strained cells' levels (r2SCAN, without spin-orbit coupling) predicts that Cu$_{2}$HgSiTeS$_{3}$ (Cm, no. 8) has an electron deformation potential of 4.2 eV.
r²SCAN predicts that yttrium dititanate (Y$_{2}$Ti$_{2}$O$_{7}$) (P2$_{1}$, no. 4) has a high-frequency dielectric constant ε$_{∞}$ of 4.94, a lowest zone-centre optical mode frequency of 78 1/cm, a top of the phonon spectrum at Γ with the LO–TO correction applied of 852 1/cm and an average polar-mode frequency ⟨ω⟩ of 184 1/cm.